DFT results

As2MgSr2 (Cmc21) | PET-MAD-S 1.6 (machine-learned potential) | κ_l,avg (300 K): 2.137 W/mK | average lattice thermal conductivity of the isotopically pure crystal at 300 K: 2.153 W/mK
ordered Mg0.875Zn0.125O (Pmmm) | DFT-r2SCAN | κ_l,avg (300 K): 23.06 W/mK | average lattice thermal conductivity of the isotopically pure crystal at 300 K: 24.23 W/mK
Cd2TeS (P-4m2) | DFT-PBEsol | κ_l,avg (300 K): 4.561 W/mK | phonon thermal conductivity perpendicular to the c-axis at 300 K: 4.893 W/mK | lattice thermal conductivity in the c direction at 300 K: 3.899 W/mK | average lattice thermal conductivity of the isotopically pure crystal at 300 K: 4.633 W/mK
PtS (P42/mmc) | PET-OMat-S (machine-learned potential) | κ_l,avg (300 K): 58.17 W/mK | phonon thermal conductivity perpendicular to the c-axis at 300 K: 58.51 W/mK | lattice thermal conductivity in the c direction at 300 K: 57.50 W/mK | average lattice thermal conductivity of the isotopically pure crystal at 300 K: 60.73 W/mK